DFT results

Q: What does PET-OMat-S (machine-learned potential) give for a neutral vacant silicon site in Pt2HfSi2 in I4/mmm, tetragonal (25-atom cell, from the pure elements) (remark: doubtful: it relaxed to a cell whose proportions differ from the given one's by over 8%)?
A: The formation energy is 1.02 eV.

Task: estimate the optPBE-vdW result for InCu3Ag in P-1, triclinic.
Answer: density of electronic states g(E) within roughly 0.4 eV on either side of the Fermi level 0.294 states/eV per atom

Task: estimate the HISS result for a neutral vacant scandium site in ScCaS2 in R-3m, rhombohedral (28-atom cell).
Answer: density of electronic states g(E) within roughly 0.4 eV on either side of the Fermi level 0.281 states/eV per atom

Q: What does SOGGA11 give for the neutral phosphorus self-interstitial in Ni3RuY2P4 in P-4m2, tetragonal (30-atom cell)?
A: The density of electronic states g(E) within roughly 0.4 eV on either side of the Fermi level is 0.435 states/eV per atom.

Q: What does r2SCAN+D3(BJ) give for Pt3SnSe8 in C2/m, monoclinic?
A: The cell length a is 23.15 Å, the b lattice parameter is 3.746 Å and the c lattice constant is 6.482 Å.

Q: What does r2SCAN+rVV10 give for a nitrogen-for-oxygen substitution (next to 2 Bi and 1 In) in BiInO4 in P2/c, monoclinic (1 in 16)?
A: The theoretical energy separation between the highest filled and lowest empty states is 0.148 eV.

Task: estimate the DFT-PBEsol result for AlCuCoIr(110) surface in F-43m, cubic (6.2 Å film).
Answer: density of electronic states g(E) within roughly 0.2 eV on either side of the Fermi level 1.132 states/eV per atom, electron spin polarization in an energy window around EF -60.48 % and highest spin moment of any atom 1.350 μB

Task: estimate the DFT (LDA) result for CoYSb2 in P4/nmm, tetragonal (remark: doubtful: it includes the strain energy of another functional's geometry).
Answer: ΔHf -0.65 eV per atom

Q: What does DFT-HSE06 give for a (001)-oriented slab of Ge3Te4 (about 12 Å thick, with Se for the outermost Te)?
A: The vacuum work function is 5.19 eV.

Q: What does DFT-PBEsol give for an aluminum-for-germanium substitution (next to 1 S) in SnGe3S2Te2 in Pm, monoclinic (1 in 12)?
A: The substitution energy is -0.38 eV.

Q: What does WC give for a neutral gallium antisite on the rhodium site in GaCuRhTa in F-43m, cubic (32-atom cell)?
A: The theoretical energy separation between the highest filled and lowest empty states is 0.000 eV.

Task: estimate the r2SCAN+SOC result for Pd4Pt3Hf(100) surface in Immm, orthorhombic (9.8 Å film).
Answer: theoretical E_gap 0.00 eV

Task: estimate the DFT-HSE06 result for HgCd2S2Se(010) surface in Imm2, orthorhombic (6.3 Å film).
Answer: electron affinity 4.03 eV

Task: estimate the DFT-r2SCAN result for AlAg2Ti(110) surface in P4/mmm, tetragonal (6.3 Å film) (remark: doubtful).
Answer: density of electronic states g(E) within roughly 0.2 eV on either side of the Fermi level 0.534 states/eV per atom

Task: estimate the DFT-r2SCAN result for Au4Ta in I4/mmm, tetragonal.
Answer: incompressibility 168 GPa

Task: estimate the DFT-r2SCAN result for Sc2YGa2InN6 in Amm2, orthorhombic.
Answer: directionally averaged hole effective mass (harmonic mean) 0.137 m₀